DFT results

Calculations on tetragonal LiAgAl₂Te₄ [I4̄, #82] with DFT (r2SCAN) yield a ΔE_f of -0.7 eV atom⁻¹.

Calculations on monoclinic Na₂LiSe₃ [Cm, #8] with DFT (PBEsol) yield a ΔE_f of -0.8 eV atom⁻¹.

Calculations on Sc3S2 [R-3m] with LAK (remark: doubtful: it includes the strain energy of another functional's geometry) yield a ΔE_f of -1.6 eV atom⁻¹.

Calculations on monoclinic NaAgAsCl₆ [C2, #5] with optB88-vdW yield a ΔE_f of -1.0 eV atom⁻¹.

Calculations on tetragonal Sr₂AlO₃H [I4mm, #107] with DFT-LDA (remark: doubtful: it includes the strain energy of another functional's geometry) yield a ΔE_f of -2.8 eV atom⁻¹.

Calculations on CdZn4S2Te3 [R3m] with DFT (PBEsol) yield a ΔE_f of -0.5 eV atom⁻¹.

Calculations on BaCdPt2O6 [Amm2] with DFT (PBEsol) yield a ΔE_f of -1.1 eV atom⁻¹.

With optPBE-vdW, we obtain for rhombohedral CuNiGe₄ [R3̄m, #166] a ΔE_f of 0.0 eV atom⁻¹.

With MS-PBEl, we obtain for rhombohedral CaLa₂Au [R3̄m, #166] a ΔE_f of -0.3 eV atom⁻¹.

With DFT (r2SCAN), we obtain for trigonal Ta₂Ru [P3̄m1, #164] a ΔE_f of -0.3 eV atom⁻¹.

Calculations on monoclinic ordered Mo₀.₂₅W₀.₇₅C [Cm, #8] with DFT (PBEsol) yield a ΔE_f of 0.3 eV atom⁻¹.

Calculations on monoclinic Al₂BiPTe₄ [P2/m, #10] with hybrid DFT (HSE06) (remark: doubtful: it includes the strain energy of another functional's geometry) yield a ΔE_f of 0.0 eV atom⁻¹.

Calculations on tetragonal In₂CdF₄ [I4/mmm, #139] with rVV10 yield a ΔE_f of -2.1 eV atom⁻¹.

With PBEsol+D3(BJ), we obtain for rhombohedral SrCaS₂O₈ [R3̄, #148] a ΔE_f of -2.4 eV atom⁻¹.

Calculations on orthorhombic AgC₂N₃ [Cmcm, #63] with MACE-MPA-0+D3(BJ) (machine-learned potential) (remark: doubtful: it relaxed to a cell whose proportions differ from the given one's by over 8%) yield a ΔE_f of 0.3 eV atom⁻¹.

Calculations on trigonal Pd₃In₂ [P3̄m1, #164] with hybrid DFT (HSE06) (remark: doubtful: it includes the strain energy of another functional's geometry) yield a ΔE_f of -0.5 eV atom⁻¹.

With DFT (PBEsol), we obtain for cubic CuPF₆ [Fm3̄m, #225] a ΔE_f of -2.2 eV atom⁻¹.

With DFT (PBEsol), we obtain for orthorhombic V₃Cu₅ [Amm2, #38] (remark: doubtful) a ΔE_f of 0.2 eV atom⁻¹.

Calculations on trigonal Cd₅MgS₄Se₂ [P3̄m1, #164] with DFT (PBEsol) yield a ΔE_f of -0.7 eV atom⁻¹.

With DFT (PBEsol), we obtain for tetragonal Hg₄S₂SeTe [P4̄m2, #115] a ΔE_f of -0.2 eV atom⁻¹.

With DFT (PBEsol), we obtain for triclinic NaLi₂H₃I₂ClBr₃ [P1, #1] a ΔE_f of -0.9 eV atom⁻¹.

With PBEsol+D3(BJ), we obtain for hexagonal SrCaNI [P6̄m2, #187] a ΔE_f of -1.7 eV atom⁻¹.

Calculations on rhombohedral VFe₄AlSi₂ [R3̄m, #166] with DFT-LDA (remark: doubtful: it includes the strain energy of another functional's geometry) yield a ΔE_f of -0.7 eV atom⁻¹.

With WC, we obtain for tetragonal Mg₄HgSeTe₄ [I4̄, #82] (remark: doubtful: it includes the strain energy of another functional's geometry) a ΔE_f of -0.8 eV atom⁻¹.

Calculations on monoclinic Zr₆Ni₂ON [C2/m, #12] with r2SCAN+rVV10 yield a ΔE_f of -1.3 eV atom⁻¹.

Calculations on rhombohedral TaZrCrMo₃ [R3m, #160] with DFT (r2SCAN) yield a ΔE_f of 0.0 eV atom⁻¹.

With r2SCAN+D3(BJ)-ATM, we obtain for ZnCdAl2I8 [P1] a ΔE_f of -0.9 eV atom⁻¹.

Calculations on cubic Au₃SbSe₄ [P4̄3m, #215] with DFT (r2SCAN) yield a ΔE_f of 0.1 eV atom⁻¹.

Calculations on tetragonal LuScCu₂O₂S₂ [P4mm, #99] with MACE-MPA-0 (machine-learned potential) yield a ΔE_f of -2.0 eV atom⁻¹.

With DFT (PBEsol), we obtain for monoclinic In₂BNP₂ [Cm, #8] a ΔE_f of -0.1 eV atom⁻¹.

Calculations on Y2Sc2InN5 [Immm] with DFT-LDA (remark: doubtful: it includes the strain energy of another functional's geometry) yield a ΔE_f of -1.7 eV atom⁻¹.

Calculations on trigonal Hg₂Be₂SSe₃ [P3m1, #156] with DFT-LDA (remark: doubtful: it includes the strain energy of another functional's geometry) yield a ΔE_f of -0.4 eV atom⁻¹.